Q: What does PET-OMat-S (machine-learned potential) give for NaAgClBr in No. 160?
A: The enthalpy of formation is -1.15 eV atom⁻¹.